compound & space group & theory & theoretical minimum direct band gap [eV] \\
\hline
thallous carbonate & C2/m & HSE06 & 4.02 \\